Computed values

Zn3Ta2O8 (C2/c) / r²SCAN, Reuss's bound at 300 K / Reuss bulk modulus at 300 K by r2SCAN: 143.3 GPa
NbMo<sub>5</sub> intermetallic (Cmmm) / r²SCAN, from the optical spectrum / plasma energy of the free electrons: 7.48 eV
CuAg<sub>2</sub>AsS<sub>4</sub> (Pc) / r²SCAN+rVV10 / shear modulus: 17 GPa / Young's modulus: 48 GPa
KYCu<sub>2</sub>P<sub>2</sub> (potassium yttrium copper phosphide) (P-3m1) / phonons alone in r²SCAN, at 300 K / mean free path of electrons at 300 K in r2SCAN, with any correction for spin-orbit coupling: 10.6 nm / phonon-limited resistivity at 300 K: 65.43 μΩ cm
α-cobalt(II) orthosilicate / r2SCAN / shear modulus: 60 GPa / Young's modulus: 159 GPa [measured: shear modulus 62 GPa (olivine, single crystal, 298 K, isotropic average)]
Ag4Mn3O8 (R32) / r²SCAN+U / magnetic moment: 0.60 μB/atom
LaBiO<sub>4</sub> (lanthanum bismuth oxide) (C2/c) / HSE06 / formation energy: -1.97 eV/atom
Ag8Cd (I4/mmm) / r2SCAN / magnetic moment: 0.00 μB/atom
TlGdW<sub>2</sub>O<sub>8</sub> (thallium gadolinium tungsten oxide) (C2/c) / derived from displacements and Berry phases for the dielectric response (r²SCAN+U) / mean frequency of the polar vibrations: 98 cm⁻¹
Ba<sub>2</sub>Zn<sub>7</sub>F<sub>18</sub> (barium zinc fluoride) (P-1) / r2SCAN / formation energy: -2.97 eV/atom
Cu2GeTe2S (Cc), temperature: 300, grain: 20 / r²SCAN+rVV10 (remark: without scattering by electrons) / lattice thermal conductivity in its best direction at 300 K by the Boltzmann equation in r2SCAN: 4.18 W/(m K) / mean lattice thermal conductivity with one isotope of each element at 300 K by the Boltzmann equation in r2SCAN: 3.43 W/(m K) / lattice thermal conductivity along a at 300 K by the Boltzmann equation in r2SCAN: 4.06 W/(m K) / lattice thermal conductivity along b at 300 K by the Boltzmann equation in r2SCAN: 3.47 W/(m K) / lattice thermal conductivity along c at 300 K by the Boltzmann equation in r2SCAN: 2.53 W/(m K)
BeMgSi<sub>2</sub>As<sub>4</sub> (I-4) / derived from AMSET without the carriers' screening of phonons (r²SCAN's bands fitted to HSE06's, with spin-orbit coupling), and from the phonons' Boltzmann equation (r²SCAN) / peak figure of merit with holes at 900 K for the lattice scaled from 300 K: 0.332